With transition-state theory on optB88-vdW//r²SCAN+rVV10, we obtain for Mo(CO)6 adsorbed on a full inhibitor layer of benzotriazole (bound by benzotriazole + NH2* → C6H4N3* + NH3; 3.4 per nm²), less one molecule per cell, on amorphous Si3N4 with 4.3 NH2 and 4.3 NH per nm² (1.16 nm² cell) (remark: not checked against measurements; one patch of a glass that a learned potential made; the slab has a lower form; with estimated vibrations) an activation energy of non-dissociative desorption at 250 °C (Arrhenius) of 0.78 eV, a log10 of the molecular desorption rate constant in s⁻¹ at 150 °C of 7.1, a log10 of the molecular desorption rate constant in s⁻¹ at 250 °C of 8.9 and a log10 of the molecular desorption rate constant in s⁻¹ at 350 °C of 10.1.
Calculations on MoCl5 adsorbed on a full inhibitor layer of aniline (bound by aniline + OH* → C6H6N* + H2O; 3.9 per nm²), less one molecule per cell, on amorphous Ta2O5 film surface with an areal OH density of 4.7/nm² (1.27 nm² of surface per supercell) with transition-state theory on r²SCAN+rVV10 (remark: not checked against measurements; one patch of a glass that a learned potential made; the adsorbed precursor is ionized, so this holds only at about one per cell; the slab has a lower form; with estimated vibrations) yield an activation energy of non-dissociative desorption at 400 °C (Arrhenius) of 0.95 eV, a log10 of the attempt frequency for molecular desorption in s⁻¹ at 400 °C of 16.5, a log10 of the molecular desorption rate constant in s⁻¹ at 250 °C of 7.4, a log10 of the molecular desorption rate constant in s⁻¹ at 400 °C of 9.5 and a log10 of the molecular desorption rate constant in s⁻¹ at 550 °C of 10.7.
With transition-state theory on optB88-vdW//r²SCAN+rVV10, we obtain for bis(ethylcyclopentadienyl)ruthenium adsorbed on a full inhibitor layer of butanethiol (bound by BuSH + OH* → C4H9S* + H2O; 3.3 per nm²), less one molecule per cell, on amorphous HfO2 film surface with an areal OH density of 6.7/nm² (1.19 nm² of surface per supercell) (remark: not checked against measurements; one patch of a glass that a learned potential made; with estimated vibrations) an activation energy of non-dissociative desorption at 250 °C (Arrhenius) of 1.23 eV, a log10 of the molecular desorption rate constant in s⁻¹ at 150 °C of 3.6, a log10 of the molecular desorption rate constant in s⁻¹ at 250 °C of 6.4 and a log10 of the molecular desorption rate constant in s⁻¹ at 350 °C of 8.3.
With transition-state theory on rev-vdW-DF2//r²SCAN+rVV10, we obtain for pinacolborane adsorbed on amorphous SiO2 with 4.1 OH per nm² (1.45 nm² cell) (remark: not checked against measurements; one patch of a glass that a learned potential made; the slab has a lower form) an activation energy of non-dissociative desorption at 250 °C (Arrhenius) of 0.88 eV, a log10 of the molecular desorption rate constant in s⁻¹ at 150 °C of 6.8, a log10 of the molecular desorption rate constant in s⁻¹ at 250 °C of 8.9, a log10 of the molecular desorption rate constant in s⁻¹ at 350 °C of 10.2 and a log10 of the molecular desorption rate constant in s⁻¹ at 450 °C of 11.2.
Calculations on AlCl3 adsorbed on bare Cu(111) (0.88 nm² cell) with transition-state theory on optB88-vdW//r²SCAN+rVV10 (remark: not checked against measurements) yield an activation energy of non-dissociative desorption at 250 °C (Arrhenius) of 1.17 eV, a log10 of the molecular desorption rate constant in s⁻¹ at 150 °C of 2.0, a log10 of the molecular desorption rate constant in s⁻¹ at 250 °C of 4.7, a log10 of the molecular desorption rate constant in s⁻¹ at 350 °C of 6.5 and a log10 of the molecular desorption rate constant in s⁻¹ at 450 °C of 7.7.
Calculations on MoCl5 adsorbed on a full inhibitor layer of aniline (bound by aniline → aniline*; 1.8 per nm²) on bare Pt(111) (1.67 nm² cell) with transition-state theory on r²SCAN+rVV10 (remark: not checked against measurements; with estimated vibrations) yield an activation energy of non-dissociative desorption at 400 °C (Arrhenius) of 2.37 eV, a log10 of the attempt frequency for molecular desorption in s⁻¹ at 400 °C of 18.2, a log10 of the molecular desorption rate constant in s⁻¹ at 250 °C of -4.7, a log10 of the molecular desorption rate constant in s⁻¹ at 400 °C of 0.4 and a log10 of the molecular desorption rate constant in s⁻¹ at 550 °C of 3.6.
With transition-state theory on r²SCAN+rVV10, we obtain for aniline adsorbed on Cu2O(100) with 5.6 bridging OH per nm² (a model of copper's native oxide) (1.43 nm² cell) (remark: not checked against measurements) an activation energy of non-dissociative desorption at 250 °C (Arrhenius) of 0.80 eV, a log10 of the attempt frequency for molecular desorption in s⁻¹ at 250 °C of 17.4, a log10 of the molecular desorption rate constant in s⁻¹ at 150 °C of 7.9, a log10 of the molecular desorption rate constant in s⁻¹ at 250 °C of 9.7, a log10 of the molecular desorption rate constant in s⁻¹ at 350 °C of 10.9 and a log10 of the molecular desorption rate constant in s⁻¹ at 450 °C of 11.8.
With transition-state theory on r²SCAN+rVV10, we obtain for acetylacetone (enol) adsorbed on disordered RuO2 layer on Ru(0001), with 3.8 OH per nm² (a model of ruthenium's native oxide) (1.57 nm² of surface per supercell) (remark: not checked against measurements; one patch of a glass that a learned potential made) an activation energy of non-dissociative desorption at 250 °C (Arrhenius) of 1.30 eV, a log10 of the attempt frequency for molecular desorption in s⁻¹ at 250 °C of 18.8, a log10 of the molecular desorption rate constant in s⁻¹ at 150 °C of 3.3, a log10 of the molecular desorption rate constant in s⁻¹ at 250 °C of 6.3, a log10 of the molecular desorption rate constant in s⁻¹ at 350 °C of 8.3 and a log10 of the molecular desorption rate constant in s⁻¹ at 450 °C of 9.7.
With transition-state theory on r²SCAN+rVV10, we obtain for MoO2Cl2 adsorbed on a full inhibitor layer of ethanol (bound by EtOH → C2H5O* + ½ H2; 5.9 per nm²), less one molecule per cell, on clean (110) surface of molybdenum (1.54 nm² of surface per supercell) (remark: not checked against measurements; the reference layer relaxed to a lower form; with estimated vibrations) an activation energy of non-dissociative desorption at 400 °C (Arrhenius) of 4.36 eV, a log10 of the attempt frequency for molecular desorption in s⁻¹ at 400 °C of 18.2, a log10 of the molecular desorption rate constant in s⁻¹ at 250 °C of -23.9, a log10 of the molecular desorption rate constant in s⁻¹ at 400 °C of -14.5 and a log10 of the molecular desorption rate constant in s⁻¹ at 550 °C of -8.6.
Calculations on Mo(CO)6 adsorbed on amorphous Si2N2O surface terminated with 1.7 NH2, 3.4 OH and 3.4 NH groups per nm² (1.18 nm² of surface per supercell) with transition-state theory on HSE06-D3(BJ)//r²SCAN+rVV10 (remark: not checked against measurements; one patch of a glass that a learned potential made; the slab has a lower form) yield an activation energy of non-dissociative desorption at 250 °C (Arrhenius) of 0.58 eV, a log10 of the molecular desorption rate constant in s⁻¹ at 150 °C of 9.9, a log10 of the molecular desorption rate constant in s⁻¹ at 250 °C of 11.3, a log10 of the molecular desorption rate constant in s⁻¹ at 350 °C of 12.2 and a log10 of the molecular desorption rate constant in s⁻¹ at 450 °C of 12.8.
With transition-state theory on rev-vdW-DF2//r²SCAN+rVV10, we obtain for MoO2Cl2 adsorbed on a full inhibitor layer of pyridine (bound by pyridine → C5H4N* + ½ H2; 4.7 per nm²), less one molecule per cell, on bare W(110) (1.48 nm² cell) (remark: not checked against measurements; it binds more strongly between the inhibitors; the adsorbed precursor has a lower state, perhaps behind a barrier; the inhibitors move aside, over an unknown barrier; with estimated vibrations) an activation energy of non-dissociative desorption at 400 °C (Arrhenius) of 2.14 eV, a log10 of the molecular desorption rate constant in s⁻¹ at 250 °C of -2.7, a log10 of the molecular desorption rate constant in s⁻¹ at 400 °C of 1.9 and a log10 of the molecular desorption rate constant in s⁻¹ at 550 °C of 4.9.
With transition-state theory on r²SCAN+rVV10, we obtain for MoO2Cl2 adsorbed on a full inhibitor layer of iodoethane (bound by EtI + H* → C2H5* + HI; 4.5 per nm²), less one molecule per cell, on amorphous Al2O3 film surface with an areal OH density of 7.2/nm² (1.11 nm² of surface per supercell) (remark: not checked against measurements; one patch of a glass that a learned potential made; the slab has a lower form; with estimated vibrations) an activation energy of non-dissociative desorption at 400 °C (Arrhenius) of 1.16 eV, a log10 of the attempt frequency for molecular desorption in s⁻¹ at 400 °C of 17.8, a log10 of the molecular desorption rate constant in s⁻¹ at 250 °C of 6.6, a log10 of the molecular desorption rate constant in s⁻¹ at 400 °C of 9.1 and a log10 of the molecular desorption rate constant in s⁻¹ at 550 °C of 10.7.
With transition-state theory on optB88-vdW//r²SCAN+rVV10, we obtain for bis(cyclopentadienyl)cobalt adsorbed on a full inhibitor layer of acetylacetone (enol) (bound by Hacac → C5H7O2* + ½ H2; 2.7 per nm²), less one molecule per cell, on clean (0001) surface of cobalt (1.47 nm² of surface per supercell) (remark: not checked against measurements; with estimated vibrations) an activation energy of non-dissociative desorption at 250 °C (Arrhenius) of 1.27 eV, a log10 of the molecular desorption rate constant in s⁻¹ at 150 °C of 3.3, a log10 of the molecular desorption rate constant in s⁻¹ at 250 °C of 6.2 and a log10 of the molecular desorption rate constant in s⁻¹ at 350 °C of 8.1.
Calculations on HfCl4 adsorbed on a full inhibitor layer of bis(dimethylamino)dimethylsilane (bound by SiMe2(NMe2)2 → SiC4H12N* + C2H6N*; 1.3 per nm²), less one molecule per cell, on clean C54-TiSi2(001) (1.57 nm² of surface per supercell) with transition-state theory on r²SCAN+rVV10 (remark: not checked against measurements; the slab has a lower form; with estimated vibrations) yield an activation energy of non-dissociative desorption at 250 °C (Arrhenius) of 3.79 eV, a log10 of the attempt frequency for molecular desorption in s⁻¹ at 250 °C of 17.6, a log10 of the molecular desorption rate constant in s⁻¹ at 150 °C of -27.5, a log10 of the molecular desorption rate constant in s⁻¹ at 250 °C of -18.8 and a log10 of the molecular desorption rate constant in s⁻¹ at 350 °C of -13.0.
Calculations on bis(cyclopentadienyl)dihydridomolybdenum adsorbed on Mo native oxide, modeled as a-MoO3 with 4.1 OH/nm² (1.46 nm² of surface per supercell) with transition-state theory on HSE06-D3(BJ)//r²SCAN+rVV10 (remark: not checked against measurements; one patch of a glass that a learned potential made) yield an activation energy of non-dissociative desorption at 250 °C (Arrhenius) of 2.21 eV, a log10 of the molecular desorption rate constant in s⁻¹ at 150 °C of -7.7, a log10 of the molecular desorption rate constant in s⁻¹ at 250 °C of -2.6, a log10 of the molecular desorption rate constant in s⁻¹ at 350 °C of 0.8 and a log10 of the molecular desorption rate constant in s⁻¹ at 450 °C of 3.2.
With transition-state theory on r²SCAN+rVV10, we obtain for MoCl5 adsorbed on a full inhibitor layer of trimethoxy(propyl)silane (bound by Si(nPr)(OMe)3 + H* → SiC5H13O2* + CH4O; 1.8 per nm²) on O-covered TiN(111) (1 ML O in the sites the next N layer would occupy), 1/3 of the O carrying H (1.62 nm² of surface per supercell) (remark: not checked against measurements; each molecule is taken to wait as the bound ion; the adsorbed precursor is ionized, so this holds only at about one per cell; with estimated vibrations) an activation energy of non-dissociative desorption at 400 °C (Arrhenius) of 1.94 eV, a log10 of the attempt frequency for molecular desorption in s⁻¹ at 400 °C of 16.8, a log10 of the molecular desorption rate constant in s⁻¹ at 250 °C of -1.9, a log10 of the molecular desorption rate constant in s⁻¹ at 400 °C of 2.3 and a log10 of the molecular desorption rate constant in s⁻¹ at 550 °C of 5.0.
Calculations on MoO2Cl2 adsorbed on H-covered Ru(0001) (1 ML, fcc sites) (1.01 nm² of surface per supercell) with transition-state theory on optB88-vdW//r²SCAN+rVV10 (remark: not checked against measurements; another reaction may be faster) yield an activation energy of non-dissociative desorption at 250 °C (Arrhenius) of 0.39 eV, a log10 of the molecular desorption rate constant in s⁻¹ at 150 °C of 11.5, a log10 of the molecular desorption rate constant in s⁻¹ at 250 °C of 12.4 and a log10 of the molecular desorption rate constant in s⁻¹ at 350 °C of 13.0.
Calculations on bis(ethylcyclopentadienyl)ruthenium adsorbed on a full inhibitor layer of trimethoxy(propyl)silane (bound by Si(nPr)(OMe)3 + H* → SiC5H13O2* + CH4O; 2.0 per nm²) on amorphous WO3 with 4.1 OH per nm² (a model of tungsten's native oxide) (1.46 nm² cell) with transition-state theory on r²SCAN+rVV10 (remark: not checked against measurements; one patch of a glass that a learned potential made; with estimated vibrations) yield an activation energy of non-dissociative desorption at 250 °C (Arrhenius) of 0.67 eV, a log10 of the attempt frequency for molecular desorption in s⁻¹ at 250 °C of 18.2, a log10 of the molecular desorption rate constant in s⁻¹ at 150 °C of 10.2, a log10 of the molecular desorption rate constant in s⁻¹ at 250 °C of 11.8 and a log10 of the molecular desorption rate constant in s⁻¹ at 350 °C of 12.8.
With transition-state theory on optB88-vdW//r²SCAN+rVV10, we obtain for TiCl4 adsorbed on a full inhibitor layer of aniline (bound by aniline + OH* → C6H6N* + H2O; 2.7 per nm²), less one molecule per cell, on amorphous TiO2 film surface with an areal OH density of 4.1/nm² (1.46 nm² of surface per supercell) (remark: not checked against measurements; one patch of a glass that a learned potential made; with estimated vibrations) an activation energy of non-dissociative desorption at 250 °C (Arrhenius) of 1.99 eV, a log10 of the molecular desorption rate constant in s⁻¹ at 150 °C of -6.9, a log10 of the molecular desorption rate constant in s⁻¹ at 250 °C of -2.4 and a log10 of the molecular desorption rate constant in s⁻¹ at 350 °C of 0.7.
Calculations on PH3 adsorbed on Si(100)-p(2×2) (bare surface, buckled dimers) (1.18 nm² of surface per supercell) with transition-state theory on optB88-vdW//r²SCAN+rVV10 (remark: not checked against measurements) yield an activation energy of non-dissociative desorption at 250 °C (Arrhenius) of 1.02 eV, a log10 of the molecular desorption rate constant in s⁻¹ at 150 °C of 3.4, a log10 of the molecular desorption rate constant in s⁻¹ at 250 °C of 5.8, a log10 of the molecular desorption rate constant in s⁻¹ at 350 °C of 7.3 and a log10 of the molecular desorption rate constant in s⁻¹ at 450 °C of 8.4.